DFT results

a 5-atom Al cluster on the hydroxylated m-HfO2 (-111) surface, with terminal and bridging OH coverages of 2.3 and 2.3 nm⁻² (lowest-energy isomer identified, without surface reaction) was studied in rev-vdW-DF2 (remark: the same calculation in r2SCAN+rVV10 missed its lab check), where its binding energy per atom relative to isolated adatoms (positive = bound) equals 0.35 eV, its ΔE for detaching one adatom to infinite separation on the surface equals 0.52 eV, its energy per metal atom referenced to the bulk phase of the metal equals 0.86 eV and its energy released per atom on forming the adsorbed cluster from free gas-phase atoms (positive if exothermic) equals 2.49 eV. Within HSE06+D3(BJ)//r2SCAN+rVV10, Bi_2 on unpassivated Si(100) p(2×2) (buckled-dimer reconstruction) (lowest-energy isomer identified, without surface reaction) (remark: the same calculation in r2SCAN+rVV10 missed its lab check) is found to have a binding energy per atom relative to isolated adatoms (positive = bound) of 0.75 eV, a ΔE for detaching one adatom to infinite separation on the surface of 1.50 eV and an energy released per atom on forming the adsorbed cluster from free gas-phase atoms (positive if exothermic) of 3.59 eV. Within DFT (PBEsol), Ag_5/SiO2(101) (α-cristobalite, 2.4 OSiMe3 nm⁻², 2.4 OH nm⁻²) (lowest-energy isomer identified, without surface reaction) (remark: the same calculation in r2SCAN+rVV10 missed its lab check; an atom lies within the surface; may include a change of the surface itself; a cluster changed between flat and heaped in this method; the flat form isn't level) is found to have a binding energy per atom relative to isolated adatoms (positive = bound) of 1.36 eV and a ΔE for detaching one adatom to infinite separation on the surface of 1.62 eV. Within DFT (PBEsol), a 4-atom Pd cluster on bare wurtzite ZnO(10-10) (lowest form found, unreacted with the surface) (remark: the same calculation in r2SCAN+rVV10 missed its lab check) is found to have a binding energy per atom relative to isolated adatoms (positive = bound) of 0.88 eV, a ΔE for detaching one adatom to infinite separation on the surface of 1.38 eV, an energy per metal atom referenced to the bulk phase of the metal of 1.50 eV, an energy released per atom on forming the adsorbed cluster from free gas-phase atoms (positive if exothermic) of 2.94 eV and a ΔE of fission into supported clusters of size 2 and 2 of 2.24 eV. Within DFT (PBEsol), adsorbed Mn cluster of size n = 3 on Rh(111) (lowest-energy isomer identified, without surface reaction) (remark: the same calculation in r2SCAN+rVV10 missed its lab check) is found to have a binding energy per atom relative to isolated adatoms (positive = bound) of 0.17 eV, a ΔE for detaching one adatom to infinite separation on the surface of 0.38 eV and an energy released per atom on forming the adsorbed cluster from free gas-phase atoms (positive if exothermic) of 4.16 eV. Within HSE06+D3(BJ)//r2SCAN+rVV10, a 6-atom aluminum cluster on the bare (110) surface of rutile TiO2 (lowest-energy isomer identified, without surface reaction) (remark: the same calculation in r2SCAN+rVV10 missed its lab check; an atom lies within the surface; a much lower form counts as reacted only by a slightly stretched bond; includes the cost of raising sunken adatoms to the surface; the intact adatom is only metastable; rests on an intact structure that is metastable against reacting with the surface; the program warned about an electronic state; depends on the slab's thickness) is found to have a binding energy per atom relative to isolated adatoms (positive = bound) of -0.99 eV.